According to r2SCAN+rVV10, Ba₄AsSe₂ (space group Cmcm) has a net magnetization of 0.00 μB/atom. According to r2SCAN+rVV10, the MoSi₂N₄/BiTeCl vdW heterojunction (remark: unreliable, as it has next to no gap) has an interface dipole of -0.043 eV. At the DFT (r2SCAN) level, Co₂B (space group I4/mcm) shows a smallest principal Drude plasma energy ħω_p of 3.86 eV and a lowest plasmon frequency of 23.78 eV. At the HSE06 + SOC level, the Si₁₋ₓGeₓ (x = 0.59375)/Si₁₋ₓSnₓ (x = 0.09375) heterojunction grown on Si₀.₅Ge₀.₅(001) (remark: the electron barrier from the first layer into the second missed its lab check) shows a CBO (Si₀.₉₀₆₂₅Sn₀.₀₉₃₇₅ − Si₀.₄₀₆₂₅Ge₀.₅₉₃₇₅) of -0.265 eV.